First-principles data

| Compound | Symmetry | Functional | Magnetic moment [μB/atom] |
|---|---|---|---|
| triclinic Ca5MgWO6F6 | P1, triclinic | DFT (r2SCAN) | 0.0 |
| L10 PdAg | - | r2SCAN+rVV10 | 0.0 |